Simulation summary

HSE06 on r2SCAN geometries gives an In atom (bonded to 5 O; to 6 O without the defect; 2.19 Å from the defect) at an O vacancy (charge 0; the missing O was bonded to 3 In and 1 Zn; nearest metals In at 1.9 Å, In at 2.2 Å, Zn at 2.3 Å, In at 2.3 Å and Zn at 3.2 Å) in amorphous In-Ga-Zn oxide (In:Ga:Zn = 4:2:3) (remark: such values missed their lab check, which had only other elements; a learned potential made the glass; it may ionize in a larger cell) a ¹¹⁵In quadrupolar coupling constant C_Q of 288 MHz. ωB97M-V/SMD//B3LYP-D4 with no outer waters gives [Ru(C₄H₄O₅)(H₂O)₄]+ in water (octahedral, doublet, ligand bound by 1 alcohol O and 1 carboxyl O, protonated at carboxyl O; ligand, in any protonation state: L-malate) an IAO net charge q(Ru) of 1.32 e, an intrinsic atomic orbital charge on the L-malate ligand of -1.06 e, an average IAO charge per water ligand of 0.19 e, a max q_IAO(H) of 0.448 e and a Ru atomic spin density of 0.84.